Computed values

Compound & Case & observed & Theory & Remark & Result \\
\hline
C15 ScAl$_{2}$ & - & formation enthalpy -141.6 kJ/mol (reaction calorimetry) & vdW-DF2 & - & formation energy from the elements -0.48 eV atom⁻¹ \\
fluorite CaF$_{2}$ & using the r²SCAN-relaxed structure & refractive index 1.4339 (fluorite, at 589 nm); CaF2 (Fm-3m): size of the birefringence 0.0025 (evaporated film, from columnar microstructure, optic axis normal to film) & HSE06 & on the structure from r²SCAN, of the electrons alone, at long wavelengths & refractive index (RI) 1.45; optical anisotropy Δn 0.000 \\